When triclinic C₄H₆N₂O₆ (P1̄) is calculated with r2SCAN+rVV10, the conduction-band effective mass is 6.40 m0.
We ran r2SCAN+rVV10 on orthorhombic NaAs₄O₆Br (Pnma) and found that its conduction-band effective mass is 1.00 m0.
When monoclinic Tl₃GdS₃ (P2₁/m) is calculated with r2SCAN+rVV10, the conduction-band effective mass is 0.32 m0.
We ran r2SCAN on monoclinic Na₂Pb₃ZrS₆ (C2/m) and found that its conduction-band effective mass is 1.10 m0.